Simulation summary

According to r2SCAN, Li4Sr4Ga3AlN8 in Pm has an ε$_{elec}$ from r2SCAN of 5.40.
At the r2SCAN level, Ge$_3$MoTe$_3$O$_2$F$_{16}$ in C2 shows an ε$_{elec}$ from r2SCAN of 3.17.
At the r2SCAN level, Mg$_7$Be$_8$InS$_{16}$ in P1 shows an ε$_{elec}$ from r2SCAN of 4.97.
According to r2SCAN, LaY$_5$W$_4$Sb$_2$O$_{24}$ in P2 has an ε$_{elec}$ from r2SCAN of 5.09.